Cu₂O₂Sr (I4₁/amd) was studied in optB88-vdW, where its formation enthalpy equals -1.60 eV atom⁻¹.
Within r²SCAN+rVV10, AlCaN₃Si (Cc) is found to have a formation enthalpy of -1.58 eV atom⁻¹.
UN (Fm-3m) was studied in PBE0, where its formation enthalpy equals -1.72 eV atom⁻¹. In the lab, it shows a formation enthalpy of -294.6 kJ/mol, or -1.527 eV/atom (298 K).
ZrW2O8 (P213) was studied in MS2, where its formation enthalpy equals -2.47 eV atom⁻¹.